Compound & Space group & Case & Functional & Remark & Result \\
\hline
tetragonal Pd₅Cu₄ & I4/mmm, No. 139 & neutral oxygen at an interstitial site (Oᵢ), 27-atom supercell, Cu-rich conditions & DFT (r2SCAN) & doubtful & defect formation energy 0.09 eV \\
Cu2In5GaP4S4 & I-42m & - & DFT (PBEsol) & - & energy of mixing from CuIn3P2S2 and CuGa3P2S2 in the P-4m2 structure 0.898 meV/atom \\
monoclinic YScPt₂ & P2₁/m, No. 11 & palladium substituting for platinum (Pd_Pt) (10-fold site), 1 of 16 replaced & hybrid DFT (HSE06) & - & substitution energy 0.65 eV \\
MgB2C2 & Pnnm & neutral B vacancy, 60-atom cell & rMS-RPBEl & - & net spin moment of the cell 0.999 μB; largest spin moment on one atom 0.241 μB \\
CuInW2O8 & P2 & neutral W interstitial, 24-atom cell & r2SCAN+rVV10 & - & net spin moment of the cell 2 μB \\
rhombohedral InAl₂N₃ & R3, No. 146 & cadmium substituting for aluminum (Cd_Al) (site 2 of 2), 1 of 8 replaced & DFT (PBEsol) & doubtful: the moment doesn't fit the electron count, so bands are partly filled on this k-mesh & net spin moment of the cell 0.749 μB; largest spin moment on one atom 0.190 μB \\
tetragonal MgLa₂Y & I-4m2, No. 119 & neutral oxygen at an interstitial site (Oᵢ), 36-site supercell & DFT (PBEsol) & - & density of states within about 0.4 eV of the Fermi level 1.383 states/eV per atom \\
Fe5Pt3PdNi & P4mm & (110) surface, 3.8 Å film & DFT (r2SCAN) & - & work function 4.78 eV \\